Calculated properties

## P63/mmc InSe(0001) on P-3m1 BaMg2Sb2(0001)
r2SCAN+rVV10 with HSE06 band edges results
Ev(InSe) - Ev(BaMg2Sb2): -1.26 eV
Ec(InSe) - Ec(BaMg2Sb2): -1.30 eV

## InGaAs (In content 56.25%)/In0.375Al0.625As0.875P0.125 heterojunction on a (001) In0.625Al0.375As substrate
HSE06 + SOC results
Ec(In0.375Al0.625As0.875P0.125) - Ec(In0.5625Ga0.4375As): 0.755 eV
Ev(In0.5625Ga0.4375As) - Ev(In0.375Al0.625As0.875P0.125): 0.288 eV
theoretical band gap of In0.5625Ga0.4375As: 0.540 eV
theoretical band gap of In0.375Al0.625As0.875P0.125: 1.58 eV

## MgTi2O5(001)/Nd2O3(0001)
r2SCAN+rVV10 with HSE06 band edges results
remark: 4f levels left out
Ev(MgTi2O5) - Ev(Nd2O3): -0.737 eV
Ec(MgTi2O5) - Ec(Nd2O3): -1.56 eV

## NbTe4(100)/CuAu3(111)
r2SCAN+rVV10 results
interfacial work of separation: 0.928 J/m^2
shortest interfacial contact distance: 2.54 Å
contact potential difference (CPD): -0.481 eV

## HfSSe on HfS2
r2SCAN+rVV10 with HSE06 band edges results
Ec(HfSSe) - Ec(HfS2): 0.0780 eV

## AlP/In0.25Al0.375Ga0.375P on AlAs0.4375P0.5625(001)
HSE06 + SOC results
Ec(In0.25Al0.375Ga0.375P) - Ec(AlP): 0.413 eV
Ev(AlP) - Ev(In0.25Al0.375Ga0.375P): -0.322 eV
theoretical band gap of AlP: 2.08 eV
theoretical band gap of In0.25Al0.375Ga0.375P: 2.17 eV

## Ba3W2O9(01-12)/BaSnO3(110)
r2SCAN+rVV10 with HSE06 band edges results
Ev(Ba3W2O9) - Ev(BaSnO3): -0.124 eV
Ec(Ba3W2O9) - Ec(BaSnO3): 2.21 eV

## Na(110)/PdSi(101)
r2SCAN+rVV10 results
interfacial work of separation: 1.47 J/m^2
shortest interfacial contact distance: 2.92 Å
contact potential difference (CPD): -1.89 eV

## film of Cu(111) on Mg4Ta2O9(0001)
r2SCAN+rVV10 with HSE06 band edges results
remark: this method failed a lab check: a barrier's change between two metals on one substrate
n-type barrier height: 2.92 eV
p-type barrier height: 2.97 eV

## Nd2O2S(01-11)/SnO2(100)
r2SCAN+rVV10 results
interfacial work of separation: 0.957 J/m^2
shortest interfacial contact distance: 2.03 Å
interface dipole potential: -1.18 eV

## AlSb(110)/Sr3V2O8(01-12)
r2SCAN+rVV10 results
interfacial work of separation: 0.876 J/m^2
shortest interfacial contact distance: 1.77 Å
interface dipole potential: 1.45 eV

## CaO(100)/NaMgF3(010), lattice match 2
r2SCAN+rVV10 with HSE06 band edges results
Ev(CaO) - Ev(NaMgF3): 3.27 eV
Ec(CaO) - Ec(NaMgF3): -1.03 eV